Computed values

At the r²SCAN+rVV10 level, the reaction Ti-O + HF → Ti-F + H-O of one molecule with one Ti-O bond in amorphous TiO2 (at one 1.79 Å bond picked for a low product, with the attacked Ti bonded to 5 O, and the leaving O to 2 Ti at an angle of 138° to the bond, with the molecule beside it, before it reacts) (remark: a learned potential made the glass; other bonds change too) shows a separation between the Ti under attack and the departing O of 1.81 angstrom, a r(Ti_attacked–F_molecule) of 2.34 angstrom, a F–H distance (F from the molecule, H the transferred atom) of 0.99 angstrom and an internuclear distance r from the migrating H to the leaving-group O of 2.75 angstrom. At the r²SCAN+rVV10 level, the reaction Ti-O + H2O → Ti-OH + H-O of one molecule with one Ti-O bond in SrTiO3 in non-crystalline form (at one 1.78 Å bond picked as typical, with the attacked Ti bonded to 4 O, and the leaving O to 1 Ti and 3 Sr at angles of 99°, 108° and 133° to the bond, in the product) (remark: a learned potential made the glass; other bonds change too; the attacked bond doesn't fully break) shows a separation between the Ti under attack and the departing O of 2.01 angstrom, a r(Ti_attacked–O_molecule) of 2.09 angstrom, an O–H distance (O from the molecule, H the transferred atom) of 2.57 angstrom and an internuclear distance r from the migrating H to the leaving-group O of 1.03 angstrom. According to r²SCAN+rVV10, the reaction Ti-O + H2O → Ti-OH + H-O of one molecule with one Ti-O bond in amorphous TiSi2O6 (at one 1.75 Å bond picked for a low transition state, with the attacked Ti bonded to 4 O, and the leaving O to 2 Ti at an angle of 99° to the bond, in the product) (remark: a learned potential made the glass; other bonds change too; the attacked bond doesn't fully break) has a separation between the Ti under attack and the departing O of 2.01 angstrom, a r(Ti_attacked–O_molecule) of 1.90 angstrom, an O–H distance (O from the molecule, H the transferred atom) of 2.95 angstrom and an internuclear distance r from the migrating H to the leaving-group O of 0.97 angstrom.